First-principles data

3-atom palladium nucleus on the clean TiC(100) surface, lowest-energy structure found, unreacted with the surface / r2SCAN+rVV10 (remark: this method missed its lab check; this method wrongly makes the bulk metal magnetic) / E_form per atom (vs. bulk metal) 0.61 eV
the aqueous equilibrium [TaO(OH)3(H2O)2] + C6H9NO6 ⇌ [Ta(C6H6NO6)(OH)2(H2O)] + 3 H2O, ligand, in any protonation state: nitrilotriacetate / ωB97M-V/SMD//B3LYP-D4 with 12 explicit outer waters (remark: not checked against measurements, and ωB97M-V/SMD's mean absolute error on binding constants is 2.5 log units; a structure keeps a stray imaginary mode) / decimal logarithm of the equilibrium constant K at 25 °C 11.4 / standard molar Gibbs energy of reaction at 25 °C -64.9 kJ mol⁻¹
amorphous ternary oxide containing gallium and zinc in a mole ratio of 1 to 1, O atom (bonded to 1 Ga and 2 Zn; 3.59 Å from the defect) at an O vacancy with one H 2.8 Å away (charge -1; as H on metal; the missing O was bonded to 2 Ga and 1 Zn; the metals nearest to the vacant site are Ga at 1.5 Å, Zn at 1.9 Å, Ga at 2.1 Å, Zn at 3.3 Å and Ga at 3.4 Å) / LAK on r2SCAN geometries (remark: such values missed their lab check; a learned potential made the glass; metals trap two of the electrons) / ¹⁷O quadrupole coupling C_Q (eQV_zz/h) 4.97 MHz
otherwise clean InSb(110) surface, reaction PH3(g) + Cl* → PH2* + HCl(g) (exchange with a surface group; the molecule's H atom bonds to the surface group's Cl atom, and the rest of the molecule stays on the surface) at a surface In atom, with an H-terminated Sb neighbour, 1.80 nm² supercell / ωB97M-V//r2SCAN+rVV10 (remark: not checked against measurements) / adsorption energy of the reactant before it reacts (negative values mean binding) -0.86 eV / energy of the separated products relative to the separated reactants 1.04 eV / ΔE_rxn from the separated reactants to the separated products, at the most favourable site found 0.76 eV / reaction energy ΔE, separated reactants → adsorbed products (before desorption) 0.57 eV / desorption energy of the gaseous product 0.47 eV
ordered Hf₀.₅Zr₀.₅O₂ (Pc, monoclinic), substitutional F impurity at the O site next to a substitutional Y impurity at the Hf site, polar orthorhombic phase, Hf and Zr in alternate (001) planes, charge -1, spin 1/2, on the O site with 1 Hf and 2 Zr at a mean 2.11 Å, about C1 symmetry, nucleus: Zr with 7 O at 2.07 to 2.21 Å, 3.31 Å from the atom with the most spin / PBEsol on HSE06 geometries (remark: hardly checked against measurements for such a metal; this charge is never the stable one; the orbital term is left out, and may be large; the isotropic part lacks core polarization) / ⁹¹Zr dipolar hyperfine term T (A∥ = a_iso + 2T) -4.70 MHz
monolayer MoS2, with one top S in 16 missing, etch step CH3F(g) → CH3 (near the surface, with no covalent bond to it) + F (on 2 Mo) (CH3F breaking its C-F bond), 1.40 nm² cell / r2SCAN+rVV10 (remark: not checked against measurements) / ΔE_ads prior to reaction (< 0 when bound) -0.25 eV / energy change on forming the product from the separated reactants 0.14 eV
NiSi₂ (Fm3̄m, cubic), V_Si–H complex, H with 1 Ni and 1 Si neighbors, including Si vacancy formation, chemical potentials from gaseous H₂ for H and the pure element for Si / RPBE on rescaled r2SCAN geometries (remark: not checked against measurements) / energy of solution ΔE_sol (ZPE not included) 1.17 eV / ΔE_sol (with r2SCAN ZPE correction) 1.22 eV
O dangling bond (backed by one Si) with added F near the interface of SiO2 on Si(001) (model 2), z = 3.8 Å into amorphous SiO₂, with z = 0 at interface 2 / HSE06 (remark: one site in one model; the passivant doesn't stay bonded at the defect; the defect moves or rebonds away from this site; its depth differs with its charge) / net magnetic moment (spin only) in charge state -2 0.00 μ_B / shortest interatomic distance from the F atom to a bonded neighbour, Si, charge state -2 1.678 Å / net atomic charge on the F atom from IAO population analysis, charge state -2 -0.60 e
(Zr_Mg)_2(Li_Mg)_4 in rock-salt MgO, 16-f.u. cell, energetically most favorable arrangement found, stress-free cell (C2/m) / r2SCAN+rVV10 (remark: not checked against measurements) / effective CN of Mg atoms 5.8 / maximum Mg displacement from the ideal position 0.10 Å / average Zr bond length 2.082 Å / shortest Zr bond length 2.013 Å / effective CN of Zr atoms 5.7 / maximum Zr displacement from the ideal position 0.19 Å
amorphous ternary oxide containing indium and gallium in a mole ratio of 1 to 2, hydroxyl's O at interstitial H (charge +1) / HSE06 ΔSCF on r2SCAN geometries (remark: a learned potential made the glass; without the cell's charged background, about 0.2 eV higher per unit of positive charge; some sites aren't minima in HSE06; some sites include a lasting rearrangement of the glass) / average O 1s binding energy of the 4 sites bonded to 1 In and 2 Ga minus the average for O in the defect-free film 1.37 eV
SiCN etching in water (cluster Si(CH₃)₃-NHSiH₃, Si-N bond broken by 2 HF), with 3 extra water molecules treated explicitly, 1 mol L⁻¹ preassembled etchant, via an associative pathway / ωB97M-V/SMD//B3LYP-D4 (remark: this method missed its lab check) / electronic complexation energy (reactant complex minus separated reactants) -50.2 kJ mol⁻¹ / electronic energy of TS1 (Si–F bond formation and H transfer) relative to the separated reactants -29.4 kJ mol⁻¹ / adduct-intermediate electronic energy measured from the reactants at infinite separation -50.1 kJ mol⁻¹ / ΔE_elec of the Si–N bond-breaking transition state TS2 vs. separated reactants -49.6 kJ mol⁻¹ / ΔEel(separated reactants → product complex) -94.8 kJ mol⁻¹
gas-phase dissociation LaCp2H → LaCp2 + H / B2GP-PLYP-D3(BJ)//ωB97X-D3(BJ) (remark: not checked against measurements) / dissociation energy at 0 K 2.83 eV
c-BN, substitutional Zn impurity at the B site, total magnetic moment 1 μB for q = 0 and 0 μB for q = -1 / r2SCAN (remark: such values missed their lab check) / reorganisation energy λ for q = 0, starting at the q = -1 equilibrium geometry 0.26 eV / Huang–Rhys factor on the q = 0 potential energy surface, starting from the q = -1 structure 2.2 / ħω_eff, charge state q = 0, along the 0/-1 configuration coordinate 86 meV / reorganisation energy λ for q = -1, starting at the q = 0 equilibrium geometry 0.29 eV / Huang–Rhys factor on the q = -1 potential energy surface, starting from the q = 0 structure 2.4 / ħω_eff, charge state q = -1, along the 0/-1 configuration coordinate 97 meV
Mo(CO)₅* dissociation to Mo(CO)₄* + CO* on β-Mo₂N(001) (Mo/N termination) / rev-vdW-DF2 (remark: this method puts whole depositions too far uphill; a bond is so stretched that an adsorbate may be little more than its pieces; a ligand is bound by another atom than usual) / ΔE_rxn (species adsorbed separately) -0.14 eV
wurtzite AlN (P63mc), Mg on Al's site next to Y on Al's site, charge +1, spin 1, about C1 symmetry, nucleus: Al with 4 N at 1.86 to 1.90 Å, 3.31 Å from the atom with the most spin / HSE06 / ²⁷Al quadrupolar coupling constant 5.17 MHz / quadrupole asymmetry parameter 0.86 / Voronoi spin population of the atom -0.006 electrons / s-orbital spin population in the atom's PAW sphere -0.003 electrons / site-projected net spin of p character (PAW sphere) -0.005 electrons / atomic d spin population ρd (PAW sphere) 0.004 electrons
monoclinic HfO2 (P21/c), Ba on Hf's site next to a vacancy of O, on the O site with 3 Hf neighbours at a mean 2.08 Å, net spin 0 μB at charge 0 and 1 μB at charge -1 / r2SCAN (remark: such values missed their lab check) / reorganisation energy λ for q = 0, starting at the q = -1 equilibrium geometry 1.24 eV / Huang–Rhys factor on the q = 0 potential energy surface, starting from the q = -1 structure 49 / ħω_eff, charge state q = 0, along the 0/-1 configuration coordinate 21 meV / ħω_eff, charge state q = -1, along the 0/-1 configuration coordinate 24 meV
gaseous ZrCl(OH)3, name: chlorotrihydroxozirconium / binary-encounter-Bethe (BEB) theory on G0W0 levels//ωB97X-D3(BJ) (remark: not checked against measurements) / electron-impact TICS at 12 eV 0.196 Å² / electron-impact TICS at 15 eV 1.97 Å² / electron-impact TICS at 20 eV 5.01 Å² / electron-impact TICS at 30 eV 9.19 Å² / electron-impact TICS at 50 eV 12.9 Å² / electron-impact TICS at 70 eV 14.0 Å²
supported Re_2 on the bare CoSi₂(111) surface terminated by the Si-Co-Si trilayer, adsorption only, no surface reaction / RPBE (remark: the same calculation in r2SCAN+rVV10 missed its lab check; rests on an intact structure that is metastable against reacting with the surface) / energy of the heaped or upright form relative to the flat-lying form -0.17 eV
HfF4(-111), ligand transfer F* + Hhfac → hfac* + HF, which hands hfac to a top Hf atom (originally bonded to 6 F), 1.78 nm² cell / RPBE//r2SCAN+rVV10 (remark: r2SCAN+rVV10 missed its lab check on barriers; a more strongly bound state lies off this path) / effective activation energy Ea,eff (largest uphill climb from any state to a later one, desorption included) 0.91 eV
CH₃O on I/Mo(110) at an I precoverage of 6.2 atoms/nm², 1.12 nm² surface supercell / r2SCAN+rVV10//rev-vdW-DF2 (remark: the same calculation in rev-vdW-DF2 missed its lab check on clean surfaces) / ΔEf (vs. CH₄(g), H₂O(g), H₂(g)) -0.12 eV / ΔE_ads relative to the clean surface (positive = weaker adsorption) 0.45 eV
(0001)-oriented beta-Si₃N₄ with surface concentrations of 6.0 NH₂/nm2 and 6.0 NH/nm2, reaction N-H* + AlH3(NEtMe2) → N-AlH2(NEtMe2)* + H2 (first ligand exchange), 1.50 nm² surface cell / HSE06-D3(BJ)//r2SCAN+rVV10 with a CCSD(T) cluster correction (remark: not checked against measurements; includes a rearrangement after desorption) / desorption energy of the gas-phase product -0.25 eV
the reaction Cu(acac)2* → Cu(acac)* + acac* on Al-terminated θ-CuAl2(001) precovered with 1.1 acac per nm², 1.83 nm² cell, acac: acetylacetonate / r2SCAN+rVV10//rev-vdW-DF2 (remark: the same calculation in rev-vdW-DF2 missed its lab check on clean surfaces' barriers; it may split as it lands; the saddle has no imaginary mode on a rigid slab) / ETS − EIS, with the adsorbed reactant as initial state 0.21 eV
amorphous ZnSnO3, reaction Zn-O + NH3 → Zn-NH2 + H-O of one molecule with one Zn-O bond, at one 1.91 Å bond picked as typical, with the attacked Zn bonded to 4 O, and the leaving O to 2 Zn and 1 Sn at angles of 103° and 117° to the bond, at the transition state / r2SCAN+rVV10 (remark: a learned potential made the glass; other bonds change too) / imaginary-mode wavenumber with the rest of the host held rigid 472 1/cm / leaving-group distance d(Zn–O_lg) at the attacked Zn 3.60 Å / distance of the molecule's nitrogen atom from the attacked zinc atom 2.00 Å / distance d(N–H) between the molecule's N and the H being transferred 1.20 Å / O···H distance (leaving atom to transferred atom) 1.26 Å
Ruddlesden-Popper Ba4Ti3O10, (001) film at +2% biaxial strain, space group Fmm2, the ideal Ruddlesden-Popper cell's axes a ≤ b / PBEsol on r2SCAN+rVV10 geometries (remark: this method missed its lab check) / ε∞,aa 5.23 / ε∞ along b 5.23 / ε∞ along c 5.50
(Ca, Si) co-doped layered hexagonal AlN with 16.7% Ca and 16.7% Si on the cation sites, layers held flat, +3% biaxial strain relative to the wurtzite phase's (0001) plane, one Al₃₂Ca₈Si₈N₄₈ SQS cell / r2SCAN (remark: not checked against measurements) / unit-cell edge length a 3.281 Å / c 4.457 Å
polar o-ZrO₂ with 12.5% of the cations replaced by Ce, (111) layer under equibiaxial strain of 0%, one Zr₂₈Ce₄O₆₄ special quasi-random cell, domain-wall-free polarization reversal through the tetragonal phase / HSE06 on r2SCAN+rVV10 geometries / computed band gap Eg (at the transition state) 4.0 eV
zircon (ZrSiO₄), substitutional F impurity at the O site next to a H interstitial, charge +1, spin 1/2, about C1 symmetry, nucleus: O with 1 Si at 1.61 Å and 2 Zr at 2.21 to 2.23 Å, 2.21 Å from the atom with the most spin / HSE06 (remark: this charge is never the stable one) / ¹⁷O HFC principal value Aii (lowest in magnitude) -1.30 MHz / principal component of A(¹⁷O) with the second-largest magnitude 4.45 MHz / largest-magnitude principal value of the ¹⁷O hyperfine tensor 4.89 MHz / core-polarization contribution to the ¹⁷O isotropic hyperfine coupling constant 0.78 MHz
amorphous ternary oxide containing gallium and zinc in a mole ratio of 1 to 2, Ga atom (bonded to 4 O at 1.84 to 1.92 Å), defect-free, melt-quenched sample 3 / HSE06 on r2SCAN geometries (remark: such values missed their lab check; a learned potential made the glass) / ⁷¹Ga quadrupole coupling constant (C_Q) 13.5 MHz
MoN (Pnma, orthorhombic), vacancy-mediated Sn diffusion, on the Mo site, paired with a V_Mo, axes b < c < a / r2SCAN (remark: not checked against measurements; the perfect host can distort, which makes this less sure; a structure wasn't relaxed in its final electronic state; activation energies built on it missed their lab check) / migration barrier Em (∥ [010]) 2.99 eV / upper-bound migration barrier for diffusion in the (100) plane 3.62 eV / upper-bound activation energy for migration in three dimensions 3.65 eV / highest transition-state energy among the impurity hops, referenced to the ground-state impurity–vacancy complex 0.66 eV
amorphous phase of In-Ga-Zn-O with 4:1:1 cation stoichiometry, Ga atom (with a share of the trapped electrons; neighbours O at 1.87, 1.88 and 1.96 Å; nearest metal Zn at 2.49 Å; 1.74 Å from the defect) at an O vacancy (charge 0; the missing O was bonded to 2 In, 1 Ga and 1 Zn; nearest metals Zn at 1.7 Å, Ga at 1.7 Å, In at 2.4 Å, In at 2.4 Å and Ga at 3.3 Å) / r2SCAN (remark: such values missed their lab check; a learned potential made the glass) / ⁷¹Ga quadrupole coupling constant (C_Q) 22.2 MHz / η (EFG) 0.53
Cu₆Sn₅ (C2/c, monoclinic), η′-phase structure, axes b < c < a, β = 98°, in shear on (100) along [010], other stresses relaxed / r2SCAN / Cauchy shear stress at 1.4% shear strain 0.58 GPa / Cauchy shear stress at 3.5% shear strain 1.42 GPa / Cauchy shear stress at 7% shear strain 2.82 GPa / Cauchy shear stress at 10.5% shear strain 4.20 GPa / Cauchy shear stress at 14% shear strain 5.44 GPa / Cauchy shear stress at 17.5% shear strain 6.03 GPa
O-adsorbed Ir(111) (θ = 15.7 O/nm², initially adsorbate-free surface), removal of one surface atom as IrO2(g), surface unit cell of 0.76 nm² / rev-vdW-DF2//r2SCAN+rVV10 (remark: not checked against measurements; a rebuilt layer, which a real surface needn't reach; an upper bound) / ΔE_removal at the most favorable site found, with any ligands drawn from the surface 3.49 eV